DFT results

amorphous zinc tin aluminum oxide (Sn/(Zn+Sn+Al) = 0.32, Al/(Zn+Sn+Al) = 0.07) was studied in r2SCAN+rVV10 (remark: a learned potential made the glass), where its amorphous limit of thermal conductivity (Cahill–Pohl) at room temperature equals 0.98 W/(m·K), its Cahill–Pohl κ_min in the high-temperature limit equals 1.1 W/(m·K), its compressional wave velocity equals 5.31 km s⁻¹ and its shear-wave velocity V_S equals 2.64 km s⁻¹.